Calculated properties

When gaseous ZnEt2(NMe3) (name: diethyl(trimethylamine)zinc) is calculated with G0W0@ωB97X-D3(BJ)//ωB97X-D3(BJ) (remark: not checked against measurements), the ionization energy of occupied level 8, counted from the highest, degenerate levels grouped is 13.5 eV, the ionization energy of occupied level 9, counted from the highest, degenerate levels grouped is 13.5 eV, the ionization energy of occupied level 10, counted from the highest, degenerate levels grouped is 13.8 eV, the ionization energy of occupied level 11, counted from the highest, degenerate levels grouped is 13.9 eV, the ionization energy of occupied level 12, counted from the highest, degenerate levels grouped is 14.0 eV and the ionization energy of occupied level 13, counted from the highest, degenerate levels grouped is 14.3 eV.
When gaseous SnH(OMe)3 (name: hydridotrimethoxotin) is calculated with G0W0@ωB97X-D3(BJ)//ωB97X-D3(BJ) (remark: not checked against measurements), the ionization energy of occupied level 8, counted from the highest, degenerate levels grouped is 15.8 eV, the ionization energy of occupied level 9, counted from the highest, degenerate levels grouped is 17.7 eV, the ionization energy of occupied level 10, counted from the highest, degenerate levels grouped is 22.1 eV and the ionization energy of occupied level 11, counted from the highest, degenerate levels grouped is 30.3 eV.